Calculations on TiPbS3 (Pm-3m) with HSE06 yield an average volume per atom of 21 Å³/atom.